We ran transition-state theory on optB88-vdW//r2SCAN+rVV10 on the reaction Mo(cht)(CO)3 → Mo(cht)(CO)2* + CO* (Mo(cht)(CO)3 = tricarbonyl(cycloheptatriene)molybdenum) at a full inhibitor layer of 3-hexyne (bound by hexyne → C6H9* + ½ H2; 3.4 per nm²) on bare W(110) (1.48 nm² cell, gas at 10 Pa) (remark: not checked against measurements; an unconfirmed saddle; with estimated vibrations) and found that its Arrhenius parameter E_a for the rate constant from the adsorbed state at 250 °C is 1.62 eV, its log k (base 10, k in s⁻¹) for the surface reaction from the adsorbed state at 250 °C is -5.9 and its log10(forward TOF / s⁻¹) at 250 °C, without the back reaction is -13.6.
When the reaction H2 → H* + H* on clean C54-TiSi2(001) surface (A = 1.57 nm², P = 10 Pa) is calculated with transition-state theory on optB88-vdW//r2SCAN+rVV10 (remark: r2SCAN+rVV10 missed its lab check on barriers; the slab has a lower form), the Arrhenius parameter E_a for the rate constant from the adsorbed state at 250 °C is 0.34 eV, the log k (base 10, k in s⁻¹) for the surface reaction from the adsorbed state at 250 °C is 9.2, the common logarithm of the rate coefficient for the reverse process (per second) at 250 °C is 9.1 and the log10 of the probability of reaction per gas-surface collision at 250 °C is -2.9.
When the reaction [C6H6N]* + MoCp2H2 → H* + [C6H6N]MoH(C5H5)2 (MoCp2H2 = bis(cyclopentadienyl)dihydridomolybdenum) at a full inhibitor layer of aniline (bound by aniline + OH* → C6H6N* + H2O; 4.5 per nm²), less one molecule per cell, on OH-terminated amorphous Al2O3 (7.2 OH nm⁻²) (A = 1.11 nm², P = 10 Pa) is calculated with transition-state theory on r2SCAN+rVV10 (remark: not checked against measurements; from a constrained structure, not a true saddle; one patch of a glass that a learned potential made; the slab has a lower form; with estimated vibrations), the Arrhenius parameter E_a for the rate constant from the adsorbed state at 250 °C is 2.98 eV, the log10 of the frequency factor for reaction of the adsorbed molecule in s⁻¹ at 250 °C is 12.3, the log k (base 10, k in s⁻¹) for the surface reaction from the adsorbed state at 250 °C is -16.4 and the log10 of the probability of reaction per gas-surface collision at 250 °C is -28.0.
We ran transition-state theory on r2SCAN+rVV10 on the reaction O-H* + Ru(tmm)(CO)3 → O-Ru(CO)3(tmm·H)* (Ru(tmm)(CO)3 = tricarbonyl(trimethylenemethane)ruthenium) at a full inhibitor layer of acetic acid (bound by AcOH + OH* → C2H3O2* + H2O; 3.4 per nm²), less one molecule per cell, on OH-terminated amorphous SiO2 (4.1 OH nm⁻²) (A = 1.45 nm², P = 10 Pa) (remark: not checked against measurements; one patch of a glass that a learned potential made; the slab has a lower form; with estimated vibrations) and found that its Arrhenius parameter E_a for the rate constant from the adsorbed state at 250 °C is 1.36 eV, its log10 of the frequency factor for reaction of the adsorbed molecule in s⁻¹ at 250 °C is 12.5, its log k (base 10, k in s⁻¹) for the surface reaction from the adsorbed state at 250 °C is -0.6, its common logarithm of the rate coefficient for the reverse process (per second) at 250 °C is 2.3 and its log10(forward TOF / s⁻¹) at 250 °C, without the back reaction is -8.8.
When the reaction O-H* + HfI4 → O-HfI3* + HI on amorphous WO3 with 4.1 OH per nm² (a model of tungsten's native oxide) (1.46 nm² cell, gas at 10 Pa) is calculated with transition-state theory on r2SCAN+rVV10 (remark: this method missed its lab check on sticking probabilities; one patch of a glass that a learned potential made), the Arrhenius parameter E_a for the rate constant from the adsorbed state at 250 °C is 0.52 eV, the log10 of the frequency factor for reaction of the adsorbed molecule in s⁻¹ at 250 °C is 12.3, the log k (base 10, k in s⁻¹) for the surface reaction from the adsorbed state at 250 °C is 7.4, the common logarithm of the rate coefficient for the reverse process (per second) at 250 °C is 5.9 and the log10 of the probability of reaction per gas-surface collision at 250 °C is -0.1.
When the reaction O-H* + Hf(MeCp)2Me(OMe) → O-Hf(MeCp)2Me* + MeOH (Hf(MeCp)2Me(OMe) = methoxo(methyl)bis(methylcyclopentadienyl)hafnium) on amorphous MoO3 with 4.1 OH per nm² (a model of molybdenum's native oxide) (1.46 nm² cell, gas at 10 Pa) is calculated with transition-state theory on r2SCAN+rVV10 (remark: this method missed its lab check on sticking probabilities; a lower, reacted state exists; an electron probably moves on adsorption; an upper limit; from a constrained structure, not a true saddle; one patch of a glass that a learned potential made; with estimated vibrations), the Arrhenius parameter E_a for the rate constant from the adsorbed state at 250 °C is 0.12 eV, the log10 of the frequency factor for reaction of the adsorbed molecule in s⁻¹ at 250 °C is 11.1 and the log k (base 10, k in s⁻¹) for the surface reaction from the adsorbed state at 250 °C is 9.9.
We ran transition-state theory on r2SCAN+rVV10 on the reaction N-H* + MoO2Cl2 → N-MoO2Cl* + HCl at a full inhibitor layer of benzenethiol (bound by PhSH + NH2* → C6H5S* + NH3; 3.4 per nm²), less one molecule per cell, on a-Si3N4 with 4.3 NH2/nm² and 4.3 NH/nm² (A = 1.16 nm², P = 10 Pa) (remark: not checked against measurements; its edge-sharing tetrahedra may be unusually reactive; one patch of a glass that a learned potential made; the slab has a lower form; with estimated vibrations) and found that its Arrhenius parameter E_a for the rate constant from the adsorbed state at 400 °C is 1.35 eV, its log10 of the frequency factor for reaction of the adsorbed molecule in s⁻¹ at 400 °C is 13.2, its log k (base 10, k in s⁻¹) for the surface reaction from the adsorbed state at 400 °C is 3.1 and its log10 of the probability of reaction per gas-surface collision at 400 °C is -6.1.
When the reaction Ru(tmm)(CO)3 → Ru(tmm)(CO)2* + CO (Ru(tmm)(CO)3 = tricarbonyl(trimethylenemethane)ruthenium) at a full inhibitor layer of bis(dimethylamino)dimethylsilane (bound by SiMe2(NMe2)2 + H* → SiC4H12N* + C2H7N; 1.4 per nm²), less one molecule per cell, on Cu2O(100) model of the Cu native oxide, with 5.6 bridging OH sites per nm² (A = 1.43 nm², P = 10 Pa) is calculated with transition-state theory on optB88-vdW//r2SCAN+rVV10 (remark: not checked against measurements; an unconfirmed saddle; with estimated vibrations), the Arrhenius parameter E_a for the rate constant from the adsorbed state at 250 °C is 1.25 eV, the log k (base 10, k in s⁻¹) for the surface reaction from the adsorbed state at 250 °C is 0.9, the common logarithm of the rate coefficient for the reverse process (per second) at 250 °C is 8.2 and the log10 of the probability of reaction per gas-surface collision at 250 °C is -9.9.